Simulation summary

Cr2Mo2TaVW2 (space group P-4m2) by optPBE-vdW (remark: doubtful: it includes the strain energy of another functional's geometry) -> energy of mixing from TaVW4Mo2 and TaVCr4Mo2 in the P-4m2 structure 35.17 meV/atom
Cr7Mo4Ta2V2W (space group I-42m) by vdW-DF-cx (remark: doubtful: it includes the strain energy of another functional's geometry) -> energy of mixing from TaVW4Mo2 and TaVCr4Mo2 in the P-4m2 structure 12.03 meV/atom